Simulation summary

TaC (P6_3/mmc), molybdenum on the tantalum site (Mo_{Ta}), 1 in every 18 substituted by MACE-MPA-0 (machine-learned potential) → substitution energy 0.4 eV
Ta2TiO6 (001) surface (P4_2/mnm), 4.4-Å-thick slab by r²SCAN+rVV10 → ionization potential 4.7 eV